First-principles data

With HSE06 hybrid DFT, we obtain for Ta on Hf's site in HfO2 (Pca21) (charge 0, spin 1/2, about C1 symmetry, nucleus: Hf with 7 O at 2.04 to 2.26 Å, 3.38 Å from the atom with the most spin) (remark: hardly checked against measurements for such a metal; the electron may be partly the host's own; the isotropic part lacks core polarization) a ¹⁷⁷Hf isotropic hyperfine parameter a_iso of 12.6 MHz and a ¹⁷⁷Hf anisotropic hyperfine parameter b (A∥ = a + 2b) of -0.39 MHz.
With r2SCAN meta-GGA, we obtain for Be diffusion via vacancies in TaB₂ (P6/mmm, hexagonal) (on the Ta sublattice, in a pair with one Ta vacancy) a Bader atomic charge of beryllium in the transition-state configuration of 1.56 e, a μ(Be) at the transition state of 0 μ_B, a saddle-point relaxation volume of -0.8 Å^3, a shortest Be-B interatomic distance at the saddle point of 2.01 angstrom and a shortest Be-Ta interatomic distance at the saddle point of 2.47 angstrom.
Calculations on a N dopant on an O site neighboring a N dopant on an O site in rocksalt MgO (charge +1, spin 1/2, about D2h symmetry, nucleus: O with 6 Mg at 2.05 to 2.19 Å, 2.78 Å from the atom with the most spin, mean of 4 alike) with HSE06 hybrid DFT (remark: this charge is never the stable one; the sign means little, as η is near 1) yield an eQV_zz/h at the ¹⁷O nucleus of 1.18 MHz and an EFG asymmetry parameter η of 0.91.
Calculations on interstitial He in NiAl (Pm-3m) (another low site, He next to 2 Ni and 4 Al, 1.43 Å from the nearest ideal Ni site) with r2SCAN meta-GGA yield a partial charge on helium from Bader analysis of -0.20 e and a Bader atomic volume of helium of 4.1 Å^3.
Calculations on Rh(110) with one Rh atom 4.0 Å below the surface replaced by Sc with BEEF-vdW on rescaled rev-vdW-DF2 geometries (remark: the same calculation in rev-vdW-DF2 missed its lab check on pure metals) yield an E_f(Sc_Rh) with respect to solid Sc and Rh of -2.32 eV.
Calculations on a Ge dopant on an Al site neighboring a B dopant on an Al site in wurtzite AlN (charge 0, spin 1/2, about C1 symmetry, nucleus: Al with 4 N at 1.88 to 1.90 Å, 6.12 Å from the atom with the most spin) with DD-PBE0 on HSE06 geometries (remark: this charge is never the stable one; rough, as it's sensitive to the k-mesh; the isotropic part lacks core polarization) yield a ²⁷Al isotropic hyperfine coupling constant of 38.1 MHz and a ²⁷Al anisotropic hyperfine constant b (A∥ = a + 2b) of 1.12 MHz.
Calculations on interstitial O near the interface of SiO2 on Si0.5Ge0.5(001) strained to Si (0.8 Å into the Si0.5Ge0.5 from interface 2, bonded to 2 Si at charge 0, bonded to 2 Si at charge -2) with HSE06 hybrid DFT (remark: one site in one model; the defect moves or rebonds away from this site; its depth differs with its charge) yield a total spin magnetisation in charge state -2 of 0.00 μ_B, a length of the shortest bond formed by the O atom, with Si, charge state -2 of 1.619 angstrom and an intrinsic atomic orbital (IAO) partial charge of O in charge state -2 of -0.90 e.
With HSE06 hybrid DFT, we obtain for an O vacancy near the interface of HfO₂/SiO₂ on Si(110) (0.3 Å into amorphous SiO₂ from interface 2, the first SiO₂/HfO₂ interface, site bonded to 1 Hf + 1 Si) (remark: one site in one model; includes a wider rearrangement of the stack; not converged with the cell's size; this method missed its lab check) a disproportionation energy U_eff for 2 D^q → D^(q+1) + D^(q−1), q = +1 of -1.57 eV.
Calculations on an O atom (bonded to 3 In and 1 Zn; 3.43 Å from the defect) at an O vacancy (charge +2; the missing O was bonded to 1 Ga and 2 Zn; nearest metals Zn at 2.0 Å, Ga at 2.4 Å, Zn at 2.7 Å, Zn at 2.8 Å and Ga at 3.3 Å) in amorphous InGaZnO_x (In/Ga/Zn molar ratio 2/1/3) with r2SCAN meta-GGA (remark: not checked against measurements; a learned potential made the glass; includes a lasting rearrangement of the glass; without the cell's charged background, about 0.2 eV higher per unit of positive charge; with the core hole its sign may differ) yield an O 1s binding energy shift in the initial-state approximation, relative to the O mean in the pristine film of -0.31 eV and an initial-state contribution to the O 1s binding energy shift, referenced to the same atom with no defect present of -0.09 eV.
Calculations on GB diffusion of N in bcc W (along the Σ5(210)[001] STGB) with r2SCAN meta-GGA (remark: this method missed its lab check) yield a Q along [001] (formation + migration) of 0.99 eV, a Q along [1-20] (formation + migration) of 2.01 eV, a minimum activation energy over directions, referenced to bulk diffusion of 0.17 eV and a Qgb,min − Q_bulk + E_seg of -2.78 eV.
Calculations on Cl elimination from adsorbed SiH₂Cl₂ to adsorbed SiH₂Cl on Si-terminated PtSi(011) (lattice axes b < a < c) carrying 5.1 F/nm² (periodic surface cell of 1.58 square nanometres) with rev-vdW-DF2 yield a dTS(Cl-Si), breaking bond of 2.69 angstrom, an abs(ν_imag) at the TS, rigid slab of 126 cm^-1, a transition-state net Bader charge of the adsorbate of -0.03 e and a ΔE_ZPE‡ for the forward reaction of -0.01 eV.
With HSE06 hybrid DFT, we obtain for hydrogen interstitial defect in a-In-Si-O, In/Si = 14/1 (model 1 (152 atoms/cell)) (remark: a learned potential made the glass; the activation energy is too high, to judge by measurements on In-Ga-Zn oxides) a long-range migration enthalpy Em from the ground-state site, q = +1 of 1.28 eV.
Calculations on an O atom (bonded to 2 Ga and 1 Zn; 2.62 Å from the defect) at interstitial H (charge -1; as H on metal; nearest metals Zn at 1.7 Å, Ga at 1.7 Å, Ga at 2.7 Å, Zn at 2.8 Å and Zn at 3.1 Å) in amorphous Ga-Zn oxide (Ga:Zn = 1:2) with r2SCAN meta-GGA (remark: not checked against measurements; a learned potential made the glass; usually not the lowest form at this charge; without the cell's charged background, about 0.2 eV higher per unit of positive charge; with the core hole its sign may differ) yield an O 1s binding energy shift in the initial-state approximation, relative to the O mean in the pristine film of -0.01 eV and an initial-state contribution to the O 1s binding energy shift, referenced to the same atom with no defect present of -0.11 eV.
Calculations on the reaction Mg(acnac)2* → Mg vacancy + Mg(acnac)2(g) (acnac = 4-iminopent-2-en-2-olate) at a top Mg atom (originally bonded to 5 F) on MgF₂ surface with (110) orientation (in-plane supercell area: 1.58 nm2) with HSE06-D3(BJ)//r2SCAN+rVV10 (remark: not checked against measurements; a state may be metastable) yield an E_des of the etch product of 4.09 eV.
With DFT (PBEsol), we obtain for rs-BaO (16-f.u. supercell, 2 Ba replaced with Mg) (one SQS model, zero stress, Cm phase, pseudocubic setting a ≤ b ≤ c, monodomain state at 0 K, mechanically clamped) (remark: the same calculation in r2SCAN+rVV10 missed its lab check; the cell is polar, so this may be a frozen ferroelectric's response) a smallest principal component of the static permittivity tensor of 32.6, an intermediate principal value of the static permittivity tensor of 32.7 and a max. principal static k-value of 35.4.
Calculations on an O atom (bonded to 4 In at 2.16 to 2.26 Å) in amorphous InGaZnO_x (In/Ga/Zn molar ratio 5/1/6) (no defects, quench #6) with LAK on r2SCAN geometries (remark: such values missed their lab check; a learned potential made the glass) yield a ¹⁷O quadrupolar coupling constant C_Q of 1.63 MHz.